Relaxed structures from a DFT study of an adlayer of CHC on Ir(100)

They can include metastable forms and reference structures, such as a clean host or a free molecule. Learned potentials proposed many of the starting structures, and made any amorphous part.

A slab (C16H8Ir80), relaxed in rev-vdW-DF2 with the first 48 atoms held:
104
Lattice="10.9144 0 0 0 10.9144 0 0 0 25" pbc="T T F"
Ir 0 0 6
Ir 2.729 0 6
Ir 5.457 0 6
Ir 8.186 0 6
Ir 0 2.729 6
Ir 2.729 2.729 6
Ir 5.457 2.729 6
Ir 8.186 2.729 6
Ir 0 5.457 6
Ir 2.729 5.457 6
Ir 5.457 5.457 6
Ir 8.186 5.457 6
Ir 0 8.186 6
Ir 2.729 8.186 6
Ir 5.457 8.186 6
Ir 8.186 8.186 6
Ir 1.364 1.364 7.929
Ir 4.093 1.364 7.929
Ir 6.822 1.364 7.929
Ir 9.55 1.364 7.929
Ir 1.364 4.093 7.929
Ir 4.093 4.093 7.929
Ir 6.822 4.093 7.929
Ir 9.55 4.093 7.929
Ir 1.364 6.822 7.929
Ir 4.093 6.822 7.929
Ir 6.822 6.822 7.929
Ir 9.55 6.822 7.929
Ir 1.364 9.55 7.929
Ir 4.093 9.55 7.929
Ir 6.822 9.55 7.929
Ir 9.55 9.55 7.929
Ir 0 0 9.859
Ir 2.729 0 9.859
Ir 5.457 0 9.859
Ir 8.186 0 9.859
Ir 0 2.729 9.859
Ir 2.729 2.729 9.859
Ir 5.457 2.729 9.859
Ir 8.186 2.729 9.859
Ir 0 5.457 9.859
Ir 2.729 5.457 9.859
Ir 5.457 5.457 9.859
Ir 8.186 5.457 9.859
Ir 0 8.186 9.859
Ir 2.729 8.186 9.859
Ir 5.457 8.186 9.859
Ir 8.186 8.186 9.859
Ir 1.358 1.372 11.793
Ir 4.093 1.37 11.768
Ir 6.828 1.372 11.793
Ir 9.55 1.367 11.774
Ir 1.362 4.108 11.771
Ir 4.093 4.097 11.78
Ir 6.824 4.108 11.771
Ir 9.55 4.095 11.796
Ir 1.371 6.831 11.774
Ir 4.093 6.825 11.774
Ir 6.815 6.831 11.774
Ir 9.55 6.825 11.77
Ir 1.363 9.557 11.771
Ir 4.093 9.556 11.778
Ir 6.822 9.557 11.771
Ir 9.55 9.556 11.78
Ir 0.01 0.028 13.809
Ir 2.716 0.042 13.789
Ir 5.47 0.043 13.788
Ir 8.175 0.028 13.809
Ir 0.011 2.756 13.803
Ir 2.748 2.774 13.783
Ir 5.437 2.774 13.783
Ir 8.174 2.757 13.804
Ir 0.003 5.488 13.819
Ir 2.714 5.502 13.798
Ir 5.472 5.503 13.797
Ir 8.182 5.488 13.819
Ir 2.741 8.23 13.789
Ir 5.445 8.23 13.789
Ir 8.198 8.22 13.783
Ir 10.902 8.22 13.783
C 4.093 3.818 14.84
C 4.093 9.255 14.85
C 9.55 9.258 14.843
C 1.369 1.046 14.862
C 6.817 1.048 14.861
C 9.55 4.58 14.917
C 1.357 6.511 14.864
C 6.829 6.511 14.864
C 1.401 2.365 15.319
C 6.785 2.366 15.319
C 9.55 3.224 15.29
C 4.093 5.124 15.332
C 1.359 7.836 15.314
C 6.826 7.836 15.314
C 4.093 10.57 15.321
C 9.55 10.561 15.341
H 4.094 0.073 16.329
H 1.389 2.794 16.323
H 6.797 2.794 16.323
H 9.55 2.801 16.299
H 4.094 5.535 16.342
H 1.349 8.254 16.323
H 6.837 8.254 16.323
H 9.55 0.042 16.359

A slab (C16H8Ir80), relaxed in rev-vdW-DF2 with the first 48 atoms held:
104
Lattice="10.9144 0 0 0 10.9144 0 0 0 25" pbc="T T F"
Ir 0 0 6
Ir 2.729 0 6
Ir 5.457 0 6
Ir 8.186 0 6
Ir 0 2.729 6
Ir 2.729 2.729 6
Ir 5.457 2.729 6
Ir 8.186 2.729 6
Ir 0 5.457 6
Ir 2.729 5.457 6
Ir 5.457 5.457 6
Ir 8.186 5.457 6
Ir 0 8.186 6
Ir 2.729 8.186 6
Ir 5.457 8.186 6
Ir 8.186 8.186 6
Ir 1.364 1.364 7.929
Ir 4.093 1.364 7.929
Ir 6.822 1.364 7.929
Ir 9.55 1.364 7.929
Ir 1.364 4.093 7.929
Ir 4.093 4.093 7.929
Ir 6.822 4.093 7.929
Ir 9.55 4.093 7.929
Ir 1.364 6.822 7.929
Ir 4.093 6.822 7.929
Ir 6.822 6.822 7.929
Ir 9.55 6.822 7.929
Ir 1.364 9.55 7.929
Ir 4.093 9.55 7.929
Ir 6.822 9.55 7.929
Ir 9.55 9.55 7.929
Ir 0 0 9.859
Ir 2.729 0 9.859
Ir 5.457 0 9.859
Ir 8.186 0 9.859
Ir 0 2.729 9.859
Ir 2.729 2.729 9.859
Ir 5.457 2.729 9.859
Ir 8.186 2.729 9.859
Ir 0 5.457 9.859
Ir 2.729 5.457 9.859
Ir 5.457 5.457 9.859
Ir 8.186 5.457 9.859
Ir 0 8.186 9.859
Ir 2.729 8.186 9.859
Ir 5.457 8.186 9.859
Ir 8.186 8.186 9.859
Ir 1.369 1.37 11.771
Ir 4.093 1.365 11.775
Ir 6.815 1.37 11.772
Ir 9.55 1.365 11.769
Ir 1.364 4.096 11.769
Ir 4.102 4.1 11.79
Ir 6.822 4.092 11.774
Ir 9.544 4.098 11.789
Ir 1.357 6.826 11.789
Ir 4.094 6.832 11.768
Ir 6.825 6.819 11.798
Ir 9.547 6.831 11.775
Ir 1.364 9.559 11.774
Ir 4.089 9.553 11.772
Ir 6.824 9.558 11.77
Ir 9.56 9.556 11.779
Ir 2.711 0.041 13.792
Ir 5.469 0.029 13.785
Ir 8.182 0.01 13.807
Ir 10.913 0.022 13.821
Ir 8.197 2.739 13.796
Ir 2.74 2.766 13.784
Ir 5.447 2.753 13.803
Ir 10.903 2.755 13.778
Ir 0.02 5.483 13.795
Ir 2.712 5.497 13.778
Ir 5.45 5.48 13.806
Ir 8.2 5.466 13.815
Ir 0.006 8.21 13.811
Ir 2.752 8.229 13.787
Ir 5.454 8.214 13.819
Ir 8.171 8.189 13.781
C 1.354 1.034 14.868
C 6.827 1.024 14.862
C 4.088 3.756 14.864
C 9.552 3.759 14.855
C 1.37 6.508 14.853
C 6.807 7.262 14.892
C 4.105 9.231 14.865
C 9.542 10 14.903
C 6.827 2.345 15.324
C 1.359 2.363 15.308
C 4.057 5.079 15.314
C 9.587 5.072 15.328
C 6.822 5.921 15.304
C 1.399 7.822 15.323
C 9.524 8.651 15.297
C 4.093 10.556 15.315
H 4.106 0.058 16.324
H 6.838 2.742 16.341
H 1.349 2.782 16.316
H 4.063 5.508 16.318
H 6.81 5.505 16.315
H 9.577 5.479 16.341
H 1.391 8.245 16.328
H 9.522 8.241 16.311

A slab (C16H8Ir80), relaxed in rev-vdW-DF2 with the first 48 atoms held:
104
Lattice="10.9144 0 0 0 10.9144 0 0 0 25" pbc="T T F"
Ir 0 0 6
Ir 2.729 0 6
Ir 5.457 0 6
Ir 8.186 0 6
Ir 0 2.729 6
Ir 2.729 2.729 6
Ir 5.457 2.729 6
Ir 8.186 2.729 6
Ir 0 5.457 6
Ir 2.729 5.457 6
Ir 5.457 5.457 6
Ir 8.186 5.457 6
Ir 0 8.186 6
Ir 2.729 8.186 6
Ir 5.457 8.186 6
Ir 8.186 8.186 6
Ir 1.364 1.364 7.929
Ir 4.093 1.364 7.929
Ir 6.822 1.364 7.929
Ir 9.55 1.364 7.929
Ir 1.364 4.093 7.929
Ir 4.093 4.093 7.929
Ir 6.822 4.093 7.929
Ir 9.55 4.093 7.929
Ir 1.364 6.822 7.929
Ir 4.093 6.822 7.929
Ir 6.822 6.822 7.929
Ir 9.55 6.822 7.929
Ir 1.364 9.55 7.929
Ir 4.093 9.55 7.929
Ir 6.822 9.55 7.929
Ir 9.55 9.55 7.929
Ir 0 0 9.859
Ir 2.729 0 9.859
Ir 5.457 0 9.859
Ir 8.186 0 9.859
Ir 0 2.729 9.859
Ir 2.729 2.729 9.859
Ir 5.457 2.729 9.859
Ir 8.186 2.729 9.859
Ir 0 5.457 9.859
Ir 2.729 5.457 9.859
Ir 5.457 5.457 9.859
Ir 8.186 5.457 9.859
Ir 0 8.186 9.859
Ir 2.729 8.186 9.859
Ir 5.457 8.186 9.859
Ir 8.186 8.186 9.859
Ir 1.364 1.373 11.786
Ir 4.093 1.375 11.771
Ir 6.822 1.373 11.786
Ir 9.55 1.374 11.771
Ir 1.365 4.103 11.771
Ir 4.093 4.101 11.786
Ir 6.821 4.103 11.771
Ir 9.55 4.101 11.786
Ir 1.364 6.83 11.786
Ir 4.093 6.832 11.771
Ir 6.822 6.83 11.786
Ir 9.55 6.831 11.771
Ir 1.365 9.56 11.771
Ir 4.093 9.559 11.786
Ir 6.821 9.56 11.771
Ir 9.55 9.558 11.786
Ir 0.012 0.048 13.796
Ir 2.716 0.049 13.796
Ir 5.47 0.05 13.795
Ir 8.174 0.049 13.796
Ir 2.741 2.778 13.796
Ir 5.445 2.778 13.796
Ir 8.198 2.777 13.796
Ir 10.902 2.777 13.796
Ir 0.012 5.505 13.796
Ir 2.716 5.507 13.795
Ir 5.47 5.507 13.796
Ir 8.174 5.505 13.797
Ir 2.741 8.235 13.796
Ir 5.445 8.236 13.796
Ir 8.198 8.234 13.796
Ir 10.902 8.234 13.796
C 1.363 1.089 14.849
C 6.823 1.09 14.848
C 4.094 3.819 14.848
C 9.55 3.817 14.849
C 1.363 6.546 14.849
C 6.823 6.547 14.849
C 4.092 9.276 14.849
C 9.551 9.274 14.849
C 1.365 2.399 15.329
C 6.821 2.399 15.33
C 4.093 5.129 15.33
C 9.55 5.127 15.33
C 1.365 7.856 15.33
C 6.821 7.857 15.33
C 4.093 10.586 15.33
C 9.55 10.585 15.33
H 4.093 0.087 16.339
H 9.549 0.086 16.339
H 1.364 2.815 16.339
H 6.821 2.815 16.34
H 4.092 5.545 16.339
H 9.55 5.542 16.339
H 1.364 8.271 16.339
H 6.821 8.273 16.339

A slab (C18H9Ir80), relaxed in rev-vdW-DF2 with the first 48 atoms held:
107
Lattice="10.9144 0 0 0 10.9144 0 0 0 25" pbc="T T F"
Ir 0 0 6
Ir 2.729 0 6
Ir 5.457 0 6
Ir 8.186 0 6
Ir 0 2.729 6
Ir 2.729 2.729 6
Ir 5.457 2.729 6
Ir 8.186 2.729 6
Ir 0 5.457 6
Ir 2.729 5.457 6
Ir 5.457 5.457 6
Ir 8.186 5.457 6
Ir 0 8.186 6
Ir 2.729 8.186 6
Ir 5.457 8.186 6
Ir 8.186 8.186 6
Ir 1.364 1.364 7.929
Ir 4.093 1.364 7.929
Ir 6.822 1.364 7.929
Ir 9.55 1.364 7.929
Ir 1.364 4.093 7.929
Ir 4.093 4.093 7.929
Ir 6.822 4.093 7.929
Ir 9.55 4.093 7.929
Ir 1.364 6.822 7.929
Ir 4.093 6.822 7.929
Ir 6.822 6.822 7.929
Ir 9.55 6.822 7.929
Ir 1.364 9.55 7.929
Ir 4.093 9.55 7.929
Ir 6.822 9.55 7.929
Ir 9.55 9.55 7.929
Ir 0 0 9.859
Ir 2.729 0 9.859
Ir 5.457 0 9.859
Ir 8.186 0 9.859
Ir 0 2.729 9.859
Ir 2.729 2.729 9.859
Ir 5.457 2.729 9.859
Ir 8.186 2.729 9.859
Ir 0 5.457 9.859
Ir 2.729 5.457 9.859
Ir 5.457 5.457 9.859
Ir 8.186 5.457 9.859
Ir 0 8.186 9.859
Ir 2.729 8.186 9.859
Ir 5.457 8.186 9.859
Ir 8.186 8.186 9.859
Ir 4.095 1.368 11.723
Ir 4.094 6.826 11.729
Ir 9.549 6.813 11.749
Ir 1.355 1.378 11.783
Ir 6.835 1.376 11.778
Ir 9.55 1.363 11.756
Ir 1.372 4.101 11.778
Ir 4.095 4.095 11.785
Ir 6.811 4.099 11.785
Ir 9.54 4.09 11.787
Ir 1.37 6.813 11.764
Ir 6.816 6.815 11.756
Ir 9.562 9.548 11.769
Ir 1.396 9.554 11.79
Ir 4.085 9.555 11.795
Ir 6.786 9.554 11.79
Ir 8.208 8.197 13.741
Ir 8.172 2.732 13.81
Ir 10.91 2.728 13.792
Ir 8.187 5.463 13.825
Ir 10.897 5.452 13.818
Ir 10.886 8.191 13.756
Ir 2.695 8.26 13.828
Ir 5.468 8.26 13.829
Ir 2.722 10.876 13.83
Ir 5.497 10.888 13.835
Ir 8.206 10.911 13.775
Ir 10.896 10.913 13.807
Ir 2.69 2.752 13.904
Ir 5.44 2.773 13.909
Ir 2.698 5.491 13.9
Ir 5.478 5.495 13.943
C 4.067 1.462 14.725
C 4.078 6.784 14.742
C 9.543 9.178 14.842
C 6.882 0.88 14.901
C 1.283 1.715 14.891
C 9.545 4.495 14.901
C 1.251 6.485 14.903
C 6.944 6.501 14.924
C 4.588 4.143 15.038
C 1.328 0.381 15.32
C 6.859 2.214 15.34
C 9.558 3.155 15.312
C 1.281 7.829 15.31
C 6.898 7.853 15.303
C 9.531 10.489 15.32
C 4.113 0.237 15.365
C 3.208 4.123 15.376
C 4.08 8.026 15.355
H 9.558 2.742 16.323
H 1.242 8.252 16.317
H 6.946 8.304 16.297
H 1.312 10.872 16.327
H 9.523 10.898 16.332
H 6.89 2.62 16.354
H 2.77 4.127 16.379
H 4.082 8.393 16.381
H 4.103 10.804 16.398

A slab (C18H9Ir80), relaxed in rev-vdW-DF2 with the first 48 atoms held:
107
Lattice="10.9144 0 0 0 10.9144 0 0 0 25" pbc="T T F"
Ir 0 0 6
Ir 2.729 0 6
Ir 5.457 0 6
Ir 8.186 0 6
Ir 0 2.729 6
Ir 2.729 2.729 6
Ir 5.457 2.729 6
Ir 8.186 2.729 6
Ir 0 5.457 6
Ir 2.729 5.457 6
Ir 5.457 5.457 6
Ir 8.186 5.457 6
Ir 0 8.186 6
Ir 2.729 8.186 6
Ir 5.457 8.186 6
Ir 8.186 8.186 6
Ir 1.364 1.364 7.929
Ir 4.093 1.364 7.929
Ir 6.822 1.364 7.929
Ir 9.55 1.364 7.929
Ir 1.364 4.093 7.929
Ir 4.093 4.093 7.929
Ir 6.822 4.093 7.929
Ir 9.55 4.093 7.929
Ir 1.364 6.822 7.929
Ir 4.093 6.822 7.929
Ir 6.822 6.822 7.929
Ir 9.55 6.822 7.929
Ir 1.364 9.55 7.929
Ir 4.093 9.55 7.929
Ir 6.822 9.55 7.929
Ir 9.55 9.55 7.929
Ir 0 0 9.859
Ir 2.729 0 9.859
Ir 5.457 0 9.859
Ir 8.186 0 9.859
Ir 0 2.729 9.859
Ir 2.729 2.729 9.859
Ir 5.457 2.729 9.859
Ir 8.186 2.729 9.859
Ir 0 5.457 9.859
Ir 2.729 5.457 9.859
Ir 5.457 5.457 9.859
Ir 8.186 5.457 9.859
Ir 0 8.186 9.859
Ir 2.729 8.186 9.859
Ir 5.457 8.186 9.859
Ir 8.186 8.186 9.859
Ir 4.092 1.372 11.731
Ir 4.096 6.83 11.727
Ir 1.361 1.375 11.773
Ir 6.825 1.376 11.767
Ir 9.548 1.368 11.751
Ir 1.381 4.087 11.788
Ir 4.091 4.098 11.792
Ir 6.815 4.096 11.782
Ir 9.556 4.093 11.784
Ir 1.365 6.811 11.771
Ir 6.826 6.816 11.758
Ir 9.552 6.816 11.751
Ir 9.532 9.549 11.768
Ir 1.394 9.553 11.785
Ir 4.095 9.554 11.796
Ir 6.781 9.557 11.792
Ir 8.184 0.017 13.786
Ir 10.876 0.012 13.753
Ir 10.896 2.75 13.791
Ir 8.197 2.754 13.824
Ir 0.01 5.481 13.803
Ir 8.191 5.477 13.793
Ir 8.203 8.212 13.763
Ir 10.879 8.209 13.754
Ir 2.701 8.279 13.831
Ir 5.474 8.271 13.841
Ir 2.671 10.902 13.83
Ir 5.437 10.897 13.824
Ir 5.483 2.766 13.931
Ir 2.713 5.509 13.915
Ir 5.492 5.509 13.914
Ir 2.705 2.795 13.958
C 4.086 1.489 14.747
C 4.089 6.797 14.74
C 9.55 9.2 14.845
C 1.276 0.886 14.891
C 6.927 1.766 14.933
C 9.562 3.747 14.878
C 1.28 6.525 14.893
C 6.946 6.554 14.881
C 4.692 4.151 15.061
C 6.843 0.41 15.3
C 9.551 5.072 15.326
C 1.282 7.864 15.313
C 6.893 7.879 15.328
C 9.551 10.518 15.304
C 4.054 0.251 15.364
C 1.27 2.212 15.351
C 3.303 4.162 15.384
C 4.084 8.036 15.362
H 9.56 0.038 16.306
H 9.537 5.488 16.335
H 1.242 8.305 16.311
H 6.932 8.301 16.334
H 6.869 10.888 16.302
H 1.202 2.585 16.376
H 2.894 4.185 16.4
H 4.081 8.398 16.39
H 4.061 10.805 16.392

A slab (C18H9Ir80), relaxed in rev-vdW-DF2 with the first 48 atoms held:
107
Lattice="10.9144 0 0 0 10.9144 0 0 0 25" pbc="T T F"
Ir 0 0 6
Ir 2.729 0 6
Ir 5.457 0 6
Ir 8.186 0 6
Ir 0 2.729 6
Ir 2.729 2.729 6
Ir 5.457 2.729 6
Ir 8.186 2.729 6
Ir 0 5.457 6
Ir 2.729 5.457 6
Ir 5.457 5.457 6
Ir 8.186 5.457 6
Ir 0 8.186 6
Ir 2.729 8.186 6
Ir 5.457 8.186 6
Ir 8.186 8.186 6
Ir 1.364 1.364 7.929
Ir 4.093 1.364 7.929
Ir 6.822 1.364 7.929
Ir 9.55 1.364 7.929
Ir 1.364 4.093 7.929
Ir 4.093 4.093 7.929
Ir 6.822 4.093 7.929
Ir 9.55 4.093 7.929
Ir 1.364 6.822 7.929
Ir 4.093 6.822 7.929
Ir 6.822 6.822 7.929
Ir 9.55 6.822 7.929
Ir 1.364 9.55 7.929
Ir 4.093 9.55 7.929
Ir 6.822 9.55 7.929
Ir 9.55 9.55 7.929
Ir 0 0 9.859
Ir 2.729 0 9.859
Ir 5.457 0 9.859
Ir 8.186 0 9.859
Ir 0 2.729 9.859
Ir 2.729 2.729 9.859
Ir 5.457 2.729 9.859
Ir 8.186 2.729 9.859
Ir 0 5.457 9.859
Ir 2.729 5.457 9.859
Ir 5.457 5.457 9.859
Ir 8.186 5.457 9.859
Ir 0 8.186 9.859
Ir 2.729 8.186 9.859
Ir 5.457 8.186 9.859
Ir 8.186 8.186 9.859
Ir 4.094 1.371 11.727
Ir 4.093 6.831 11.726
Ir 1.361 1.379 11.778
Ir 6.826 1.373 11.766
Ir 9.551 1.368 11.752
Ir 1.373 4.096 11.779
Ir 4.096 4.101 11.788
Ir 6.81 4.091 11.785
Ir 9.543 4.094 11.785
Ir 1.363 6.811 11.773
Ir 6.822 6.815 11.762
Ir 9.55 6.817 11.752
Ir 1.397 9.556 11.79
Ir 4.088 9.554 11.798
Ir 6.786 9.556 11.789
Ir 9.563 9.55 11.771
Ir 8.206 0.016 13.759
Ir 10.898 0.019 13.794
Ir 8.186 2.752 13.791
Ir 10.889 2.756 13.831
Ir 8.171 5.481 13.8
Ir 10.906 5.478 13.798
Ir 8.209 8.213 13.752
Ir 10.885 8.211 13.768
Ir 2.694 8.27 13.834
Ir 5.468 8.269 13.835
Ir 2.724 10.886 13.825
Ir 5.499 10.902 13.837
Ir 2.686 2.762 13.908
Ir 5.448 2.778 13.921
Ir 2.696 5.499 13.903
Ir 5.472 5.5 13.939
C 4.062 1.472 14.73
C 4.075 6.791 14.742
C 9.541 9.203 14.846
C 6.891 0.911 14.893
C 1.263 1.768 14.926
C 9.527 3.743 14.883
C 1.262 6.531 14.881
C 6.928 6.543 14.895
C 4.593 4.148 15.044
C 1.327 0.414 15.306
C 6.895 2.237 15.349
C 9.544 5.069 15.326
C 1.283 7.86 15.326
C 6.895 7.879 15.316
C 9.531 10.52 15.31
C 4.111 0.244 15.365
C 3.211 4.132 15.379
C 4.08 8.032 15.359
H 9.521 0.036 16.312
H 9.542 5.487 16.334
H 1.254 8.279 16.334
H 6.934 8.322 16.314
H 1.302 10.895 16.309
H 6.925 2.635 16.366
H 2.772 4.128 16.381
H 4.082 8.396 16.387
H 4.101 10.808 16.397

A slab (C18H9Ir80), relaxed in rev-vdW-DF2 with the first 48 atoms held:
107
Lattice="10.9144 0 0 0 10.9144 0 0 0 25" pbc="T T F"
Ir 0 0 6
Ir 2.729 0 6
Ir 5.457 0 6
Ir 8.186 0 6
Ir 0 2.729 6
Ir 2.729 2.729 6
Ir 5.457 2.729 6
Ir 8.186 2.729 6
Ir 0 5.457 6
Ir 2.729 5.457 6
Ir 5.457 5.457 6
Ir 8.186 5.457 6
Ir 0 8.186 6
Ir 2.729 8.186 6
Ir 5.457 8.186 6
Ir 8.186 8.186 6
Ir 1.364 1.364 7.929
Ir 4.093 1.364 7.929
Ir 6.822 1.364 7.929
Ir 9.55 1.364 7.929
Ir 1.364 4.093 7.929
Ir 4.093 4.093 7.929
Ir 6.822 4.093 7.929
Ir 9.55 4.093 7.929
Ir 1.364 6.822 7.929
Ir 4.093 6.822 7.929
Ir 6.822 6.822 7.929
Ir 9.55 6.822 7.929
Ir 1.364 9.55 7.929
Ir 4.093 9.55 7.929
Ir 6.822 9.55 7.929
Ir 9.55 9.55 7.929
Ir 0 0 9.859
Ir 2.729 0 9.859
Ir 5.457 0 9.859
Ir 8.186 0 9.859
Ir 0 2.729 9.859
Ir 2.729 2.729 9.859
Ir 5.457 2.729 9.859
Ir 8.186 2.729 9.859
Ir 0 5.457 9.859
Ir 2.729 5.457 9.859
Ir 5.457 5.457 9.859
Ir 8.186 5.457 9.859
Ir 0 8.186 9.859
Ir 2.729 8.186 9.859
Ir 5.457 8.186 9.859
Ir 8.186 8.186 9.859
Ir 4.091 1.372 11.727
Ir 4.095 6.828 11.728
Ir 9.552 6.81 11.747
Ir 1.354 1.383 11.789
Ir 6.832 1.38 11.778
Ir 9.549 1.355 11.759
Ir 1.377 4.099 11.783
Ir 4.093 4.095 11.793
Ir 6.814 4.104 11.782
Ir 9.549 4.087 11.799
Ir 1.372 6.814 11.764
Ir 6.817 6.82 11.752
Ir 9.547 9.54 11.75
Ir 1.396 9.56 11.788
Ir 4.091 9.555 11.777
Ir 6.784 9.563 11.792
Ir 8.208 8.202 13.738
Ir 10.883 8.196 13.742
Ir 8.167 2.734 13.8
Ir 10.906 2.727 13.802
Ir 8.197 5.467 13.823
Ir 10.909 5.461 13.833
Ir 2.704 8.286 13.827
Ir 5.468 8.282 13.832
Ir 2.695 10.901 13.835
Ir 5.472 10.906 13.841
Ir 8.195 10.911 13.789
Ir 10.881 10.903 13.783
Ir 2.696 2.807 13.947
Ir 5.449 2.793 13.908
Ir 2.705 5.527 13.906
Ir 5.494 5.529 13.925
C 4.068 1.499 14.734
C 4.087 6.815 14.741
C 9.548 9.195 14.834
C 1.293 0.848 14.907
C 6.871 0.88 14.908
C 9.549 4.515 14.91
C 1.256 6.508 14.911
C 6.963 6.532 14.914
C 4.644 4.183 15.037
C 1.295 2.186 15.339
C 6.861 2.218 15.337
C 9.538 3.169 15.3
C 1.281 7.858 15.302
C 6.9 7.879 15.305
C 9.538 10.498 15.332
C 4.083 0.281 15.382
C 3.266 4.179 15.381
C 4.084 8.054 15.361
H 9.535 2.747 16.307
H 1.229 8.304 16.298
H 6.956 8.33 16.298
H 9.544 10.897 16.347
H 1.22 2.568 16.361
H 6.898 2.625 16.35
H 2.853 4.2 16.395
H 4.084 8.424 16.386
H 4.078 10.85 16.415

A slab (C20H10Ir80), relaxed in rev-vdW-DF2 with the first 48 atoms held:
110
Lattice="10.9144 0 0 0 10.9144 0 0 0 25" pbc="T T F"
Ir 0 0 6
Ir 2.729 0 6
Ir 5.457 0 6
Ir 8.186 0 6
Ir 0 2.729 6
Ir 2.729 2.729 6
Ir 5.457 2.729 6
Ir 8.186 2.729 6
Ir 0 5.457 6
Ir 2.729 5.457 6
Ir 5.457 5.457 6
Ir 8.186 5.457 6
Ir 0 8.186 6
Ir 2.729 8.186 6
Ir 5.457 8.186 6
Ir 8.186 8.186 6
Ir 1.364 1.364 7.929
Ir 4.093 1.364 7.929
Ir 6.822 1.364 7.929
Ir 9.55 1.364 7.929
Ir 1.364 4.093 7.929
Ir 4.093 4.093 7.929
Ir 6.822 4.093 7.929
Ir 9.55 4.093 7.929
Ir 1.364 6.822 7.929
Ir 4.093 6.822 7.929
Ir 6.822 6.822 7.929
Ir 9.55 6.822 7.929
Ir 1.364 9.55 7.929
Ir 4.093 9.55 7.929
Ir 6.822 9.55 7.929
Ir 9.55 9.55 7.929
Ir 0 0 9.859
Ir 2.729 0 9.859
Ir 5.457 0 9.859
Ir 8.186 0 9.859
Ir 0 2.729 9.859
Ir 2.729 2.729 9.859
Ir 5.457 2.729 9.859
Ir 8.186 2.729 9.859
Ir 0 5.457 9.859
Ir 2.729 5.457 9.859
Ir 5.457 5.457 9.859
Ir 8.186 5.457 9.859
Ir 0 8.186 9.859
Ir 2.729 8.186 9.859
Ir 5.457 8.186 9.859
Ir 8.186 8.186 9.859
Ir 4.093 1.368 11.714
Ir 9.55 1.381 11.743
Ir 1.366 6.799 11.742
Ir 4.094 6.818 11.709
Ir 6.824 6.798 11.742
Ir 9.552 6.827 11.708
Ir 1.365 1.38 11.757
Ir 6.824 1.379 11.753
Ir 1.36 4.087 11.81
Ir 4.092 4.098 11.802
Ir 6.829 4.085 11.814
Ir 9.549 4.078 11.82
Ir 1.377 9.538 11.764
Ir 4.091 9.549 11.788
Ir 6.799 9.539 11.766
Ir 9.549 9.565 11.789
Ir 0.03 10.878 13.745
Ir 8.127 10.879 13.748
Ir 2.709 8.244 13.783
Ir 5.446 8.238 13.787
Ir 0.013 8.274 13.783
Ir 8.144 8.282 13.779
Ir 2.707 10.851 13.801
Ir 5.444 10.856 13.803
Ir 2.69 2.718 13.901
Ir 5.459 2.725 13.929
Ir 0.007 5.529 13.927
Ir 2.712 5.458 13.928
Ir 8.168 5.535 13.895
Ir 5.462 5.449 13.96
Ir 8.183 2.793 14.082
Ir 10.883 2.799 14.083
C 4.072 1.426 14.718
C 4.084 6.744 14.731
C 9.539 6.853 14.702
C 9.54 0.555 14.892
C 1.351 1.683 14.945
C 6.831 1.676 14.943
C 1.399 6.557 14.925
C 6.81 6.561 14.921
C 4.635 4.074 15.091
C 10.087 4.261 15.127
C 4.074 0.182 15.331
C 1.345 0.328 15.313
C 6.812 0.322 15.314
C 1.361 7.908 15.309
C 6.806 7.911 15.309
C 4.076 8.002 15.313
C 9.535 8.102 15.303
C 9.527 1.865 15.399
C 3.24 4.075 15.384
C 8.685 4.274 15.436
H 1.367 8.358 16.304
H 4.078 8.387 16.333
H 6.799 8.36 16.304
H 9.536 8.513 16.312
H 1.303 10.787 16.305
H 6.85 10.786 16.308
H 2.788 4.069 16.382
H 8.236 4.349 16.433
H 4.075 10.731 16.358
H 9.522 2.131 16.46
